First-principles data

crystal, case, theory, remark, standard Gibbs energy difference (products − reactants) at 25 °C [kJ/mol]
"aqueous conversion of [Hf(C9H6NO)(OH)3(H2O)] (distorted octahedral, singlet, ligand bound by 1 phenolic O and 1 ring N) to [Hf(C9H6NO)(OH)3(H2O)2] (octahedral, singlet, ligand bound by 1 phenolic O)", "balanced by liquid water; ligand, in any protonation state: 8-hydroxyquinolinate", PBE0-D3(BJ)/SMD//B3LYP-D4 with no outer waters, not checked against measurements, 17.6
"aqueous conversion of [Sr(C2H7O7P2)(H2O)7]⁺ (capped square antiprismatic, singlet, ligand bound by 2 phosphoryl O, protonated at alcohol O and phosphoryl O ×3) to [Sr(C2H7O7P2)(H2O)6]⁺ (dodecahedral, singlet, ligand bound by 1 alcohol OH and 1 phosphoryl O, protonated at coordinated alcohol O and phosphoryl O ×3)", "balanced by liquid water; ligand, in any protonation state: 1-hydroxyethane-1,1-diphosphonate", LC-ωPBE-D3(BJ)/SMD//B3LYP-D4 with no outer waters, not checked against measurements, -18.8